{"compound": "amorphous Si3N4 with 4.3 NH2 and 4.3 NH per nm²", "system": "HfCl4 adsorbed on a full inhibitor layer of acetylacetone (enol) (bound by Hacac + NH2* → C5H7O2* + NH3; 3.4 per nm²), less one molecule per cell,, 1.16 nm² cell", "method": "r2SCAN+rVV10", "remark": "not checked against measurements; one patch of a glass that a learned potential made; the slab has a lower form", "molecular adsorption energy (negative if bound) [eV]": -1.56}
{"compound": "alpha-quartz GeO2", "space_group": "P3121", "system": "Ti on Ge's site, in the growth that favours it most, with chemical potentials relative to the elements of -4.72 eV for Ti and 0 eV for Ge", "method": "r2SCAN with HSE06 band edges", "remark": "not converged with the cell's size; not checked against measurements", "formation energy with Fermi level at valence band top (charge +3) [eV]": -1.46}
{"compound": "amorphous Al2O3 sandwiched between TiN(001) electrodes, with extra oxygen at an areal density of 5.2 atoms/nm²", "system": "interface 2", "method": "LAK", "remark": "one small model of the interface; the same calculation in HSE06 failed its lab check", "electron barrier from the Fermi level to the oxide's CBM [eV]": 2.01}
{"compound": "polar orthorhombic (Pca21) HfO2 with Sn on 3.12% of the cation sites and uncompensated vacancies on 3.12% of the O sites", "system": "stress-free, one quasi-random Hf31SnO62 cell, uniform polarization reversal through the tetragonal structure", "method": "HSE06 on r2SCAN+rVV10 geometries", "calculated band gap (at the transition state) [eV]": 2.6}